First-principles data

Q: What does PBEsol give for wurtzite GaN co-doped with Mg (25% of cation sites) and Sn (25% of cation sites) (cell relaxed to zero stress, single Ga24Mg12Sn12N48 SQS, all units switched together via the layered hexagonal phase) (remark: the same calculation in r2SCAN+rVV10 missed its lab check; real films switch at far lower fields)?
A: The forward-switching intrinsic Ec, from the steepest gradient of the energy–polarization path is 27.4 MV/cm and the intrinsic Ec from the steepest slope of the path (backward) is 26.2 MV/cm.

Q: What does LDA give for polar orthorhombic (Pca21) ZrO2 with S on 1.56% of the anion sites (stress-free, Zr32O63S cell, uniform polarization reversal through the tetragonal structure) (remark: the same calculation in r2SCAN+rVV10 missed its lab check; probably an upper bound; real films switch at far lower fields)?
A: The forward-switching intrinsic Ec, from the steepest gradient of the energy–polarization path is 11.1 MV/cm and the intrinsic Ec from the steepest slope of the path (backward) is 11.2 MV/cm.